crystal & space group & case & functional & remark & magnetic moment [μB per atom] \\
\hline
LiNi$_7$ & No. 225 & - & HSE06 & - & 0.66 \\
CoC$_2$N$_2$S$_2$ & No. 12 & - & r²SCAN+rVV10 & - & 0.43 \\
GdIr$_3$Pt$_2$ & No. 65 & - & HSE06 & - & 1.14 \\
CoNiAl$_2$ & No. 123 & - & r2SCAN & - & 0.25 \\
Pd$_2$Fe$_7$ & No. 162 & at the lattice parameters of Co$_2$Fe$_7$ & HSEsol & - & 2.19 \\
FeCuN & No. 129 & - & LDA & - & 0.84 \\
stannite-type CuMn2InSe4 & I-42m & - & LDA+U+SOC & - & 0.00 \\
copper(II) molybdate-III & - & under biaxial strain of -4.5% in the (010) plane & LDA & not the ground state & 0.00 \\